| Crystal | Case | Method | Remark | Ti-Cl bond length (min) [angstrom] | Longest Ti-Cl bond distance [angstrom] | Bond length between adsorbate Ti and surface Co [angstrom] | Minimum Ti–Si bond distance to the substrate [angstrom] | Maximum Ti–Si bond distance to the substrate [angstrom] | Perpendicular height above the outermost heavy atom of the adsorbate-free substrate [angstrom] |
|---|---|---|---|---|---|---|---|---|---|
| clean CoSi2(111) with the surface stacking sequence Si/Co/Si | Ti atom (bonded to 4 Cl, and to Co and 2 Si of the surface) of intact adsorbed TiCl4, adsorbate coverage of 0.91 per nm² | r²SCAN+rVV10 | at best metastable, as a reacted form is lower | 2.22 | 2.47 | 2.43 | 2.89 | 2.90 | 2.0 |